WRhPt (Imm2, orthorhombic) was studied in r2SCAN, where its logarithmic average phonon frequency ω_log in r2SCAN equals 16.4 meV, its defect-free London length λ_L with the r2SCAN functional equals 36 nm, its clean-limit coherence length (r2SCAN) equals 1469 nm and its λ⟨ω²⟩ (r2SCAN) equals 133 meV².

Within DD-r²SCANH with spin-orbit coupling, Y4GeSi3O14 (Pm, monoclinic) is found to have a calculated E_gap of 8.28 eV.

GaAl3 (P63/mmc) (spin-orbit: if heavy) was studied in r2SCAN, where its ω_ln equals 18.1 meV, its London magnetic penetration depth of the defect-free crystal (r2SCAN plus any SOC correction) equals 23 nm, its coherence length ξ of the defect-free superconductor from r2SCAN, with any correction for spin-orbit interaction equals 697 nm, its r2SCAN Fermi-surface spread of the superconducting gap Δ_k, including any spin-orbit correction equals 39 % and its r2SCAN λ⟨ω²⟩ with spin-orbit correction where applied equals 310 meV².

Within r²SCAN+rVV10, InGeSiP (Cc, monoclinic) is found to have a volume per atom of 22.9 Å³ per atom.